According to r2SCAN+rVV10, CsInO in P3121 has a net spin moment of 0.0 μB per atom.
At the HSE level, BaIn$_2$Se$_2$ in R-3m, #166 (carriers: both) shows a HSE06 electron effective mass along the lightest direction of 0.36 m_0, a largest principal electron effective mass (HSE06) of 0.77 m_0, an assured electron density-of-states effective mass (HSE06) of 1.65 m_0, an n-type Fermi surface complexity factor N$_v$*K* from HSE06 of 7.3, an assured HSE06 conduction-band complexity factor of 7.3 and a smallest HSE06 direct gap between the first and second conduction bands near the band edge of 0.66 eV.